GaIn2Sb3 (C2/m) was studied in DFT-r2SCAN (remark: doubtful: it relaxed to a cell whose proportions differ from the given one's by over 8%), where its atomic volume equals 27.5 Å3/atom.